Simulation summary

According to r²SCAN, Ga4Zn2Ag5 [C2/m] has a plasma frequency of 5.75 eV, a rms Fermi velocity of 9.15 ×10⁵ m/s, a resistivity times mean free path of 14.6 ×10⁻¹⁶ Ω m², a lowest plasma frequency of 5.22 eV, a highest plasma frequency of 6.22 eV and a resistivity times mean free path along best axis of 13.4 ×10⁻¹⁶ Ω m². According to r²SCAN, Ti2NiP5 [Pnma] has a plasma frequency of 2.63 eV, a rms Fermi velocity of 4.02 ×10⁵ m/s, a resistivity times mean free path of 31.1 ×10⁻¹⁶ Ω m², a lowest plasma frequency of 1.56 eV, a highest plasma frequency of 3.37 eV and a resistivity times mean free path along best axis of 19.2 ×10⁻¹⁶ Ω m². According to r²SCAN, TiHfAs2 [P-6m2] has a plasma frequency of 2.44 eV, a rms Fermi velocity of 3.22 ×10⁵ m/s, a resistivity times mean free path of 28.7 ×10⁻¹⁶ Ω m², a lowest plasma frequency of 1.87 eV, a highest plasma frequency of 2.68 eV and a resistivity times mean free path along best axis of 25.0 ×10⁻¹⁶ Ω m². At the r²SCAN level, Bi2SnMg8 [C2/m] shows a plasma frequency of 4.66 eV, a rms Fermi velocity of 7.27 ×10⁵ m/s, a resistivity times mean free path of 17.8 ×10⁻¹⁶ Ω m², a lowest plasma frequency of 4.06 eV, a highest plasma frequency of 5.03 eV and a resistivity times mean free path along best axis of 15.7 ×10⁻¹⁶ Ω m².